Formula  Case  Functional  Remark  Et − Ev (+2/+1), 4H-SiC [eV]
Si_C near the interface of SiO₂ on polar 4H-SiC faces, structure model 3  in 4H-SiC, 6.4 Å from Si-face SiO₂/4H-SiC(0001) interface 1, site coordinated by 4 Si  TASK  one site in one model; one charge is only metastable; the same calculation in HSE06 missed its lab check  -0.39